Computed values

Crystal; Symmetry; System; Functional; Remark; Surface energy σ [J m⁻²]
tetragonal V3Ag2 (110); #139; slab thickness = 4.2 Å; HSE06; doubtful: it includes the strain energy of another functional's geometry; 1.63